First-principles data

Q: What does r2SCAN+rVV10 give for a surface Zr atom (bonded to 6 O, and to Cl of the adsorbate; 1.5 Å below the adsorbate-free surface's top heavy atom; one of 2 alike) beside intact adsorbed MoOCl4 on hydroxylated monoclinic ZrO2(-111), with 4.5 bridging OH per nm² (coverage 0.75 per nm²) (remark: a bond of the surface opens)?
A: The shortest Zr–O bond length is 2.06 Å, the longest Zr–O bond length is 2.34 Å and the substrate–adsorbate bond distance d(Zr–Cl) is 2.68 Å.